crystal & space group & functional & remark & excess enthalpy over a mechanical mixture of F$\bar{4}$3m AlSb and F$\bar{4}$3m InSb [meV/atom] \\
\hline
ordered Al$_{0.75}$In$_{0.25}$Sb & No. 215 & LDA & doubtful: it includes the strain energy of another functional's geometry & 4.221 \\